Simulation summary

* p(2×2) asymmetric-dimer phase of bare Si(100), band of the Si-Cl stretch of Cl bonded to Si (mixed with the motion of the slab's own bonds; one mode per cell) at the reacting site after the step MoO2Cl2 → MoO2Cl* + Cl*, 1.2 nm² cell: r2SCAN+rVV10 (remark: not checked against measurements; this method's intensities are noisy on Si and Ge, and weak ones by twofold or more; the product may have lower forms) infrared intensity (per cell, field normal to the surface) 13 km/mol
* α-cristobalite SiO₂(101) surface with 4.9 NH₂/nm², band of the symmetric N-H stretch of weakly hydrogen-bonded NH2 bonded to Si (the lower in wavenumber of 2 such; one mode per cell) at the reacting site before the step N-H* + Hf(NEtMe)4 → N-Hf(NEtMe)3* + HNEtMe, 1.6 nm² cell: DFT (PBEsol) (remark: not checked against measurements; one of several forms of this termination; rough, from few k-points) infrared intensity (per cell, summed over both in-plane directions) 500 km/mol